Simulation summary

Task: estimate the DFT-r2SCAN result for ordered Na0.5Li0.5Sr2Co8Al6Si2 [P4mm].
Answer: elongation of the equilibrium shape 1, flatness of the equilibrium shape 6.87, share of the equilibrium shape on its main form of face 78 %, mean surface energy of the equilibrium shape 0.53 J/m² and formation energy of a 5 nm particle -0.340 eV per atom

Task: estimate the DFT-r2SCAN result for CsLuSc2Zr2N6 [P6_3/mmc].
Answer: elongation of the equilibrium shape 1, share of the equilibrium shape on its main form of face 89 % and mean surface energy of the equilibrium shape 0.42 J/m²

Q: What does DFT-r2SCAN give for NiPtSi2 [P2_1/m]?
A: The elongation of the equilibrium shape is 1.15, the flatness of the equilibrium shape is 1.08, the share of the equilibrium shape on its main form of face is 16 %, the mean surface energy of the equilibrium shape is 1.55 J/m², the formation energy of a 5 nm particle is -0.424 eV per atom and the sphericity of the equilibrium shape is 0.95.

Q: What does DFT-r2SCAN give for awaruite (FeNi3)?
A: The elongation of the equilibrium shape is 1, the flatness of the equilibrium shape is 1, the share of the equilibrium shape on its main form of face is 57 %, the mean surface energy of the equilibrium shape is 2.40 J/m², the formation energy of a 5 nm particle is 0.078 eV per atom and the sphericity of the equilibrium shape is 0.94.

Q: What does DFT-r2SCAN give for Hf2Zr7InC8Sb [P3m1]?
A: The elongation of the equilibrium shape is 1, the flatness of the equilibrium shape is 5.55, the share of the equilibrium shape on its main form of face is 74 % and the mean surface energy of the equilibrium shape is 0.93 J/m².

Task: estimate the r2SCAN+rVV10 result for Sc5Zr4N10 [C2/m].
Answer: elongation of the equilibrium shape 1, flatness of the equilibrium shape 1.03, share of the equilibrium shape on its main form of face 33 %, mean surface energy of the equilibrium shape 1.58 J/m², formation energy of a 5 nm particle -1.891 eV per atom and sphericity of the equilibrium shape 0.81

Task: estimate the DFT-r2SCAN result for Hf5ZrN3 [C2/m].
Answer: elongation of the equilibrium shape 1.04, flatness of the equilibrium shape 1.01, mean surface energy of the equilibrium shape 2.17 J/m², formation energy of a 5 nm particle -1.083 eV per atom and sphericity of the equilibrium shape 0.93

Task: estimate the DFT-r2SCAN result for CsNaSr6Nb16O32 [Pm].
Answer: elongation of the equilibrium shape 1.01, flatness of the equilibrium shape 2.5, share of the equilibrium shape on its main form of face 56 %, mean surface energy of the equilibrium shape 0.95 J/m², formation energy of a 5 nm particle -2.675 eV per atom and sphericity of the equilibrium shape 0.77

Q: What does DFT-r2SCAN give for GdFeO3-type SrRuO3?
A: The elongation of the equilibrium shape is 1.07, the flatness of the equilibrium shape is 1.03, the share of the equilibrium shape on its main form of face is 25 %, the mean surface energy of the equilibrium shape is 1.34 J/m², the formation energy of a 5 nm particle is -1.924 eV per atom and the sphericity of the equilibrium shape is 0.95.

Q: What does DFT-r2SCAN give for Li8Ti12B32F [P-6m2]?
A: The elongation of the equilibrium shape is 1, the flatness of the equilibrium shape is 12.11, the share of the equilibrium shape on its main form of face is 85 %, the mean surface energy of the equilibrium shape is 0.62 J/m² and the sphericity of the equilibrium shape is 0.40.

Q: What does r2SCAN+U give for Lu3CuO6 [P-1]?
A: The elongation of the equilibrium shape is 1.12, the flatness of the equilibrium shape is 1.18, the share of the equilibrium shape on its main form of face is 34 %, the mean surface energy of the equilibrium shape is 1.25 J/m², the formation energy of a 5 nm particle is -2.973 eV per atom and the sphericity of the equilibrium shape is 0.87.

Task: estimate the DFT-r2SCAN result for ScTa24As16S16 [Pm].
Answer: elongation of the equilibrium shape 1, flatness of the equilibrium shape 3.61, share of the equilibrium shape on its main form of face 63 %, mean surface energy of the equilibrium shape 0.61 J/m², formation energy of a 5 nm particle -0.698 eV per atom and sphericity of the equilibrium shape 0.70

Q: What does r2SCAN+rVV10 give for CuHg2InSe4 [Cm]?
A: The elongation of the equilibrium shape is 1.34, the flatness of the equilibrium shape is 1.12, the share of the equilibrium shape on its main form of face is 26 %, the mean surface energy of the equilibrium shape is 0.38 J/m², the formation energy of a 5 nm particle is -0.281 eV per atom and the sphericity of the equilibrium shape is 0.91.

Q: What does DFT-r2SCAN give for Ba8Al10O5(BO3)12 [P-1]?
A: The elongation of the equilibrium shape is 1.18, the flatness of the equilibrium shape is 1.47, the share of the equilibrium shape on its main form of face is 34 %, the mean surface energy of the equilibrium shape is 0.83 J/m², the formation energy of a 5 nm particle is -2.986 eV per atom and the sphericity of the equilibrium shape is 0.86.

Task: estimate the DFT-r2SCAN result for Ti4MoB2HTe [P4/mbm].
Answer: elongation of the equilibrium shape 1, flatness of the equilibrium shape 2.77, share of the equilibrium shape on its main form of face 56 %, mean surface energy of the equilibrium shape 1.25 J/m², formation energy of a 5 nm particle -0.445 eV per atom and sphericity of the equilibrium shape 0.79

Q: What does DFT-r2SCAN give for CsB4O6 [P2_1/c] (remark: with most of the surface rearranged)?
A: The elongation of the equilibrium shape is 2.08, the flatness of the equilibrium shape is 1.12, the mean surface energy of the equilibrium shape is 0.52 J/m² and the formation energy of a 5 nm particle is -2.353 eV per atom.

Task: estimate the r2SCAN+D4 result for Lu2C [P4_2/mnm] (remark: with most of the surface rearranged).
Answer: elongation of the equilibrium shape 1.44, flatness of the equilibrium shape 1, share of the equilibrium shape on its main form of face 36 %, mean surface energy of the equilibrium shape 1.33 J/m², formation energy of a 5 nm particle -0.175 eV per atom and sphericity of the equilibrium shape 0.94

Task: estimate the DFT-r2SCAN result for BaLaPd2 [P4/mmm].
Answer: elongation of the equilibrium shape 1, flatness of the equilibrium shape 1.12, share of the equilibrium shape on its main form of face 27 %, mean surface energy of the equilibrium shape 0.69 J/m², formation energy of a 5 nm particle -0.553 eV per atom and sphericity of the equilibrium shape 0.95

Task: estimate the DFT-r2SCAN result for FeSn3 [Cmce].
Answer: elongation of the equilibrium shape 1.01, flatness of the equilibrium shape 1.47, share of the equilibrium shape on its main form of face 30 %, mean surface energy of the equilibrium shape 0.57 J/m², formation energy of a 5 nm particle 0.266 eV per atom and sphericity of the equilibrium shape 0.92

Task: estimate the r2SCAN+U result for ordered Cs0.5Li0.5Ni6SbO9 [P-1].
Answer: elongation of the equilibrium shape 1.13, flatness of the equilibrium shape 3.2, share of the equilibrium shape on its main form of face 63 %, mean surface energy of the equilibrium shape 0.64 J/m², formation energy of a 5 nm particle -1.315 eV per atom and sphericity of the equilibrium shape 0.69

Task: estimate the r2SCAN+rVV10 result for Ca2V2O7 [P-1].
Answer: elongation of the equilibrium shape 1.16, flatness of the equilibrium shape 1.21, share of the equilibrium shape on its main form of face 23 %, mean surface energy of the equilibrium shape 0.77 J/m², formation energy of a 5 nm particle -2.972 eV per atom and sphericity of the equilibrium shape 0.90

Task: estimate the DFT-r2SCAN result for Bi5Nb2O12 [C2/m].
Answer: elongation of the equilibrium shape 1.06, flatness of the equilibrium shape 1.99 and sphericity of the equilibrium shape 0.83

Q: What does r2SCAN+rVV10 give for SrN [C2/m]?
A: The elongation of the equilibrium shape is 1.02, the flatness of the equilibrium shape is 1.12, the share of the equilibrium shape on its main form of face is 56 %, the mean surface energy of the equilibrium shape is 0.66 J/m², the formation energy of a 5 nm particle is -0.617 eV per atom and the sphericity of the equilibrium shape is 0.86.

Task: estimate the DFT-r2SCAN result for Ti17O32 [C2/m].
Answer: elongation of the equilibrium shape 1.15, flatness of the equilibrium shape 1.21, share of the equilibrium shape on its main form of face 40 %, mean surface energy of the equilibrium shape 0.83 J/m², formation energy of a 5 nm particle -3.195 eV per atom and sphericity of the equilibrium shape 0.86